Calculated properties

Mg4In5Al (P4/m) by DFT (r2SCAN) -> D(EF) 0.38 per eV per atom
Ca2UHfN4 (P2/m, No. 10) by DFT (r2SCAN) -> D(EF) 0.27 per eV per atom
MgSc5Se8 (F-43m) by r2SCAN+rVV10 -> D(EF) 0.41 per eV per atom
CaBe13 (Fm-3c, No. 226) by DFT (r2SCAN) -> D(EF) 0.10 per eV per atom
Sc4Pd2AgAu (R-3m) by DFT (r2SCAN) -> D(EF) 0.73 per eV per atom
Cs2CrI4 (I4/mmm, No. 139) by r2SCAN+U+rVV10 -> D(EF) 0.11 per eV per atom
ordered Hf0.5Zr0.5B2 (Pmmm, No. 47) by DFT (r2SCAN) -> D(EF) 0.092 per eV per atom
VWCo6 (P-6m2, No. 187) by DFT (r2SCAN) -> D(EF) 0.28 per eV per atom
Y2BC (C2/m) by r2SCAN+rVV10 -> D(EF) 0.40 per eV per atom
BiNiTeO6 (P-31c) by r2SCAN+U -> D(EF) 0.22 per eV per atom
Ta4WMo5 (P4/mmm) by DFT (r2SCAN) -> D(EF) 0.47 per eV per atom
BaCu3In3 (Pmmn, No. 59) by DFT (r2SCAN) -> D(EF) 0.35 per eV per atom
ZrGa (Cmcm) by DFT (r2SCAN) -> D(EF) 0.54 per eV per atom
LiBa3Tc2O9 (P-3m1, No. 164) by DFT (r2SCAN) -> D(EF) 0.22 per eV per atom
Mg3Pd2Ga9 (Immm, No. 71) by DFT (r2SCAN) -> D(EF) 0.22 per eV per atom
Nb12In3Si (Pmmm, No. 47) by DFT (r2SCAN) -> D(EF) 1.36 per eV per atom